Computed values

CdSc₃N (Pm3̄m) by PBEsol -> lattice parameter a 4.417 Å, D_calc 5.034 g/cm3, average distance from each atom to its closest neighbor 2.392 Å
AgCuZnSiSe4 (I-4) by HSE06 -> lattice parameter a 5.602 Å, unit-cell parameter c 11.70 Å, D_calc 5.255 g/cm3, average distance from each atom to its closest neighbor 2.383 Å, smallest first-neighbour distance of silicon 2.299 Å, maximum first-shell bond length around silicon 2.299 Å
Ag₂Ga₂S₃Te (C2), under biaxial strain of -0.75% in the (010) plane by HSE06 -> lattice parameter a 12.09 Å, lattice parameter b 5.890 Å, unit-cell parameter c 6.001 Å, D_calc 5.075 g/cm3, average distance from each atom to its closest neighbor 2.399 Å, smallest first-neighbour distance of silver 2.553 Å
In2O3 (R-3) by r2SCAN -> lattice parameter a 5.551 Å, unit-cell parameter c 15.13 Å, D_calc 6.851 g/cm3, average distance from each atom to its closest neighbor 2.121 Å, smallest first-neighbour distance of indium 2.105 Å, maximum first-shell bond length around indium 2.335 Å; vs observed: In2O3 (bixbyite, Ia-3): density 7.12 g/cm³ (theoretical density from X-ray cell)
Nb₄VCrC₂N₄ (Cm), under biaxial strain of -1.5% in the (100) plane by r2SCAN -> lattice parameter a 5.895 Å, lattice parameter b 5.503 Å, unit-cell parameter c 7.551 Å, D_calc 7.652 g/cm3, average distance from each atom to its closest neighbor 2.134 Å, smallest first-neighbour distance of chromium 2.054 Å
chalcopyrite AgInSe₂ by PBEsol -> lattice parameter a 6.061 Å, unit-cell parameter c 11.88 Å, D_calc 5.791 g/cm3, average distance from each atom to its closest neighbor 2.607 Å, shortest interatomic distance involving Ag 2.606 Å; vs observed: a = 6.1, c = 11.68 Å (chalcopyrite), density 5.81 g/cm³ (chalcopyrite, X-ray)
CsAu₃Te₂ (P3̄m1) by HSE06 -> lattice parameter a 6.750 Å, unit-cell parameter c 5.871 Å, D_calc 7.018 g/cm3, average distance from each atom to its closest neighbor 2.848 Å
Ta2W2MoN5 (P3m1) by PBEsol -> lattice parameter a 2.882 Å, unit-cell parameter c 14.27 Å, D_calc 14.49 g/cm3, average distance from each atom to its closest neighbor 2.177 Å, smallest first-neighbour distance of nitrogen 2.148 Å, maximum first-shell bond length around nitrogen 2.223 Å
InSnBr₃ (C2/m) by HSE06 (remark: doubtful: two programs disagree under PBEsol) -> lattice parameter a 14.49 Å
Sc₂HfAlC (P4/mmm) by r2SCAN -> lattice parameter a 4.466 Å, unit-cell parameter c 4.482 Å, D_calc 5.710 g/cm3, average distance from each atom to its closest neighbor 2.420 Å, average bond length from Al to its 12 closest atoms 3.162 Å
Ga₅Al₂P₃Sb₄ (R3m), under biaxial strain of +1.5% in the (0001) plane by r2SCAN -> lattice parameter a 4.204 Å, unit-cell parameter c 70.60 Å, D_calc 4.529 g/cm3, average distance from each atom to its closest neighbor 2.493 Å, smallest first-neighbour distance of gallium 2.373 Å, maximum first-shell bond length around gallium 2.655 Å
GaS (Pnnm), +2% uniaxial strain along [100] by r2SCAN -> lattice parameter a 5.585 Å, lattice parameter b 9.048 Å, unit-cell parameter c 3.649 Å, D_calc 3.666 g/cm3, average distance from each atom to its closest neighbor 2.317 Å, smallest first-neighbour distance of sulfur 2.317 Å; vs observed: unstrained GaS (P63/mmc): density 3.86 g/cm³ (298 K)